Compound, Space group, Method, Remark, Energy of mixing from BSeS and BTeS in the P-1 structure [meV/atom]
B2TeSeS2, P-1, vdW-DF3-opt2, doubtful: it includes the strain energy of another functional's geometry, 3.380